First-principles data

1. a-InGaZnO4 at a low density of 5.53 g/cm³, H atom (neighbours In at 1.72 Å (which has 4 O); nearest O at 2.59 and 2.73 Å) at an O vacancy holding two H (charge 0; as two H on metals; the missing O was bonded to 2 In and 1 Zn; nearest metals In at 2.0 Å, Zn at 2.1 Å, In at 2.1 Å, Zn at 3.6 Å and Zn at 3.6 Å): r2SCAN (remark: such values missed their lab check, which had only other elements; a learned potential made the glass) C_Q (e²qQ/h) of ²H 0.062 MHz, EFG asymmetry parameter η 0.02